[r2SCAN (on a learned potential's structure, mesh ang: 32)] C-decorated (10-13) grain boundary of Ru (interstitial site no. 1): E_seg per defect = -1.11 eV
[r2SCAN (on a learned potential's structure, mesh ang: 32)] Σ27(115) grain boundary in Rh with B at interstitial site 1: E_seg per defect = -1.12 eV, γGB = 0.48 J/m^2
[r2SCAN (on a learned potential's structure, coarse mesh)] Mo Σ3(111) with substitutional O at one expanded GB site in a cell of 2 times the boundary area: E_seg per defect = -2.02 eV, γGB = 1.21 J/m^2
[PET-MAD (a learned potential, grain ang: 15, relaxed ang: 10)] 2-fold supercell of the Mo Σ13(134) CSL boundary with a compressed-site monovacancy: E_seg per defect = 0.00417 eV, γGB = 2.56 J/m^2, grain boundary excess volume = 0.328 Å